r²SCAN+rVV10 gives hexagonal ThOF₂ (#194) a theoretical electronic band gap of 5.64 eV.